Computed values

4H-SiC (space group P63mc), Cl on C's site next to Ti on Si's site, 4H polytype, charge +2, spin 1/2, on the quasi-cubic site of C and the quasi-cubic site of Si, about Cs symmetry, nucleus: C with 3 Si at 1.83 to 1.88 Å and 1 Ti at 1.96 Å, 1.96 Å from the atom with the most spin by HSE06 -> A_iso(¹³C) -9.13 MHz, ¹³C anisotropic hyperfine parameter b (A∥ = a + 2b) 0.79 MHz, Voronoi atomic spin population ρ -0.012 electrons, atomic s spin population ρs (PAW sphere) -0.002 electrons, p-orbital spin population in the atom's PAW sphere -0.015 electrons
diamond (C), (Be_C–Be_C) defect complex, charge +1, spin 1/2, about Cs symmetry, nucleus: C with 3 C at 1.50 to 1.53 Å and 1 Be at 1.86 Å, 2.71 Å from the atom with the most spin, mean of 2 alike by r2SCAN on HSE06 geometries (remark: in a test radical the isotropic part was over 25% off the all-electron value) -> A_iso(¹³C) 35.2 MHz, ¹³C anisotropic hyperfine parameter b (A∥ = a + 2b) 11.8 MHz